First-principles data

Compound & Space group & System & Theory & Remark & Result \\
\hline
TaC & Fm-3m & randomly placed Cl atoms on C sites, 12.0 per 100 lattice sites, or 24% of the C sites, atoms at rest, averaged over directions & PBEsol + Kubo-Greenwood & not checked against measurements; the lattice partly rebuilt itself on relaxing; a cell changed shape, which a film might not allow; not fully relaxed & ρ$_0$ 142 μΩ cm; residual electrical resistivity normalized by defect concentration 12 μΩ cm per % of sites \\
titanium nitride TiN & Fm$\bar{3}$m & C randomly substituted for N, 12.0 per 100 lattice sites, or 24% of the N sites, atoms at rest, averaged over directions & LDA + Kubo-Greenwood on PBEsol geometries & not checked against measurements & ρ$_0$ 7.2 μΩ cm; residual electrical resistivity normalized by defect concentration 0.60 μΩ cm per % of sites \\
Ta2N & P-3m1 & randomly placed Si atoms on Ta sites, 12.1 per 100 lattice sites, or 18% of the Ta sites, atoms at rest, averaged over directions & r2SCAN + Kubo-Greenwood on PBEsol geometries & not checked against measurements; the lattice partly rebuilt itself on relaxing; a cell changed shape, which a film might not allow & ρ$_0$ 125 μΩ cm; residual electrical resistivity normalized by defect concentration 10 μΩ cm per % of sites \\
RhAl & Pm-3m & antisite disorder, long-range order parameter 0.51, where 1 is ordered and 0 random, atoms at rest, averaged over directions & LDA + Kubo-Greenwood on PBEsol geometries & not checked against measurements; the lattice partly rebuilt itself on relaxing; a cell changed shape, which a film might not allow; not fully relaxed & ρ$_0$ 164 μΩ cm \\
NbSi2 & P6222 & randomly placed Si vacancies, 5.8 per 100 lattice sites, or 9% of the Si sites, atoms at rest, averaged over directions & PBEsol + Kubo-Greenwood & not checked against measurements & ρ$_0$ 174 μΩ cm; residual electrical resistivity normalized by defect concentration 30 μΩ cm per % of sites \\
tantalum nitride TaN & P$\bar{6}$m2 & randomly distributed N vacancies, 5.9 per 100 lattice sites, or 12% of the N sites, atoms at rest, averaged over directions & LDA + Kubo-Greenwood on PBEsol geometries & not checked against measurements; over 15% unsure, as the sampled cells differ; unreliable and perhaps mostly an artifact, as the method gives even the perfect crystal a sizable resistivity; the host has few or slow carriers, so it may be off severalfold & ρ$_0$ 653 μΩ cm; residual electrical resistivity normalized by defect concentration 110 μΩ cm per % of sites \\
TiAl & P4/mmm & randomly placed Ti atoms on Al sites, 2.9 per 100 lattice sites, or 6% of the Al sites, atoms at rest, averaged over directions & r2SCAN + Kubo-Greenwood on PBEsol geometries & not checked against measurements & ρ$_0$ 58.8 μΩ cm; residual electrical resistivity normalized by defect concentration 20 μΩ cm per % of sites \\
nickel silicide NiSi & Pnma & randomly distributed Si vacancies, 6.2 per 100 lattice sites, or 12% of the Si sites, atoms at rest, averaged over directions & r2SCAN + Kubo-Greenwood on PBEsol geometries & not checked against measurements; many defects may have changed form on relaxing; a cell changed shape, which a film might not allow & ρ$_0$ 91.7 μΩ cm; residual electrical resistivity normalized by defect concentration 15 μΩ cm per % of sites \\
W & Im$\bar{3}$m & B atoms dispersed at random in the lattice interstices, 3.0 per 100 lattice sites, atoms at rest, averaged over directions & r2SCAN + Kubo-Greenwood on PBEsol geometries & not checked against measurements; spin-orbit coupling, which is left out, would probably raise it & ρ$_0$ 17.7 μΩ cm; residual electrical resistivity normalized by defect concentration 5.9 μΩ cm per % of sites \\
Ru & P6$_3$/mmc & H atoms dispersed at random in the lattice interstices, 3.1 per 100 lattice sites, atoms at rest, averaged over directions & PBEsol + Kubo-Greenwood & not checked against measurements; the extrapolation to zero broadening is over 20% unsure; may be somewhat high, as the method gives the perfect crystal a resistivity too & ρ$_0$ 1.2 μΩ cm; residual electrical resistivity normalized by defect concentration 0.38 μΩ cm per % of sites \\
intermetallic CuAl$_2$ & I4/mcm & chemical (antisite) disorder, long-range order parameter -0.01, where 1 is ordered and 0 random, atoms at rest, averaged over directions & r2SCAN + Kubo-Greenwood on PBEsol geometries & not checked against measurements; the lattice partly rebuilt itself on relaxing; a cell changed shape, which a film might not allow & ρ$_0$ 48.2 μΩ cm \\
amorphous Cu65P35 & - & melt-quenched, atoms at rest & r2SCAN + Kubo-Greenwood on PBEsol geometries & this method missed its lab check on glasses; a learned potential made the glass & zero-temperature resistivity 242 μΩ cm \\
tungsten carbide WC & P$\bar{6}$m2 & S randomly substituted for C, 11.8 per 100 lattice sites, or 24% of the C sites, atoms at rest, averaged over directions & PBEsol + Kubo-Greenwood & not checked against measurements & ρ$_0$ 77.2 μΩ cm; residual electrical resistivity normalized by defect concentration 6.6 μΩ cm per % of sites \\
structurally amorphous Ru$_{80}$O$_{20}$ & - & melt-quenched, atoms at rest & r2SCAN + Kubo-Greenwood on PBEsol geometries & this method missed its lab check on glasses; a learned potential made the glass & zero-temperature resistivity 127 μΩ cm \\
structurally amorphous PdAl & - & melt-quenched, atoms at rest & r2SCAN + Kubo-Greenwood on PBEsol geometries & this method missed its lab check on glasses; a learned potential made the glass & zero-temperature resistivity 103 μΩ cm \\
structurally amorphous Al$_3$Li & - & melt-quenched, atoms at rest & r2SCAN + Kubo-Greenwood on PBEsol geometries & this method missed its lab check on glasses; a learned potential made the glass & zero-temperature resistivity 49.3 μΩ cm \\